DFT results

## BiYO2I2 (space group P4mm)
r²SCAN+D3(BJ) results
lowest optical phonon at the zone centre (negative if imaginary): 49.41 cm⁻¹

## CaOBr (space group C2/m)
HSE06+D3 results
lowest optical phonon at the zone centre (negative if imaginary): 62.53 cm⁻¹

## Sn2CaSe3 (space group Immm)
DFT-r2SCAN results
lowest optical phonon at the zone centre (negative if imaginary): -36.18 cm⁻¹

## BeCs4As2 (space group R-3m)
BEEF-vdW results
lowest optical phonon at the zone centre (negative if imaginary): 31.67 cm⁻¹

## AlScN2 (space group R3m), (0001) in-plane biaxial strain of +3%, no out-of-plane cell relaxation
DFT-PBEsol results
lowest optical phonon at the zone centre (negative if imaginary): 175.7 cm⁻¹

## SnZrHfS6 (space group R3)
HSE06+D3(BJ) results
lowest optical phonon at the zone centre (negative if imaginary): 51.08 cm⁻¹

## Al2AgPdTi2 (space group P-6m2)
DFT-PBEsol results
lowest optical phonon at the zone centre (negative if imaginary): 78.25 cm⁻¹
resistivity from phonons at 300 K (in the basal plane): 116.7 μΩ cm
resistivity from phonons at 300 K (along c): 20.37 μΩ cm
electron-phonon coupling constant λ: 0.583
electrons' mean free path at 300 K: 2.456 nm

## Y2BiO2 (space group I4/mmm), -2.4% biaxial strain in the (100) plane
DFT-HSE06 results
lowest optical phonon at the zone centre (negative if imaginary): 66.12 cm⁻¹